First-principles data

| Compound | Case | Theory | Remark | Energy of the switched state referenced to the as-built state, dopants staying on the same sites [meV per formula unit] | Ps = ΔP/2 along the c axis [μC cm⁻²] |
|---|---|---|---|---|---|
| Mg-substituted polar orthorhombic HfO2 with Mg on 3.12% of cation sites and 1.56% of the O sites vacant to compensate it | biaxially strained (-1%) (111) film, single Hf31MgO63 SQS, coherent polarization reversal by exchange of the polar and nonpolar spacer layers | DFT (LDA) | not checked against measurements | 24.5 | 55.5 |
| cation-codoped polar orthorhombic Hf0.5Zr0.5O2 containing Gd (6.25% of cation sites) and Ta (6.25% of cation sites) | all stresses relaxed to zero, one SQS model Hf14Zr14Gd2Ta2O64, homogeneous (not domain-wall) switching with polar and spacer layers swapped | DFT-PBEsol | not checked against measurements | -2.8 | 53.8 |